DFT results

According to ωB97X-D3(BJ), gas-phase ligand exchange between MoO2Cl2 and Ga(CH3)3 to form MoO2(CH3)Cl and Ga(CH3)2Cl has an activation entropy at 298 K and 1 bar (from separated reactants, singlet path) of -183.4 J/(mol K) and a zero-point contribution to the activation enthalpy (from separated reactants, singlet path) of 5.8 kJ/mol.